Computed values

HSE06-D3(BJ)//r²SCAN+rVV10 with a ωB97M-V cluster correction predicts that the etch step (*Si)2(*SiBr)SiBr + HCl(g) → (*Si)2SiBrCl + *SiHBr (HCl breaking the Si-Si dimer bond) on Si(100)-2×1 with the dangling bond of every dimer atom saturated by one Br (simulation cell of 1.18 nm²) (remark: r2SCAN+rVV10 missed its lab check on barriers) has an E_act (adsorbed reactants → TS) of 2.28 eV, a transition-state energy minus the sum of the isolated reactant energies of 2.09 eV, a reverse activation energy of 1.76 eV and a largest energy rise from any state to a later one on the reaction profile (overall barrier) of 2.28 eV. RPBE//r²SCAN+rVV10 predicts that the reaction O-SiMe2(NMe2)* + NH2 → O-SiMe(NMe2)(CH2)* + NH3 (hydrogen abstraction by a radical; following O-H* + SiMe2(NMe2)2 → O-SiMe2(NMe2)* + HNMe2; the grafted Si is bonded to one O of the surface) on SiO2(101) surface (α-cristobalite) bearing 4.9 OH/nm² as single silanols (A = 1.63 nm² per surface cell) (remark: not checked against measurements; depends on whether the radical takes a hydrogen bond) has a barrier height referenced to the adsorbed state of 0.29 eV, a ΔE‡ measured from the infinitely separated reactants of 0.26 eV and an Ea,rev (from adsorbed products) of 0.56 eV.